Simulation summary

oxidation of Si(GeH3)F2-H (a cluster analogue of SiGe) at its Si-H bond by ethaneperoxoic acid in aqueous media, stepwise oxidative pathway, 1 M etchant, 3 added explicit waters | ωB97M-V/SMD//B3LYP-D4 (remark: this method missed its lab check) | Gibbs free energy of the reactant complex relative to the separated reactants at 25 °C 23.0 kJ mol⁻¹ | Gibbs energy of activation for TS1 measured from the separated reactants (Si-O formation and H transfer, 25 °C) 31.8 kJ mol⁻¹ | ΔG(INT) vs. separated reactants (adduct, 25 °C) 31.2 kJ mol⁻¹ | Gibbs free energy of TS2 (H–O formation, Si–H and O–O cleavage, H transfer) relative to the separated reactants at 25 °C 75.5 kJ mol⁻¹ | G(product complex) − G(separated reactants) at 25 °C -441.3 kJ mol⁻¹